Within r2SCAN+rVV10, rhombohedral GeSb2Te4 (0001) covered by fluorite CaF2 (111), lattice match 2 is found to have a work of separation of 0.211 J/m², a shortest distance across of 3.18 Å and an interface dipole of -0.0199 eV. Within r2SCAN+rVV10, cubic Rb3AuO (110) covered by cubic PbTe (110), lattice match 2 is found to have a work of separation of 0.684 J/m², a shortest distance across of 2.09 Å and an interface dipole of 2.86 eV. Within r2SCAN+rVV10, rhombohedral Sc5GaTe4 (space group R-3m) is found to have a bulk modulus of 67 GPa. Within r2SCAN+rVV10 with HSE06 band edges, tetragonal AlGaAs2 (100) [zincblende (110)] grown on rock-salt MgO (100) is found to have a valence offset (film less substrate) of 3.20 eV and a conduction offset (film less substrate) of -1.74 eV.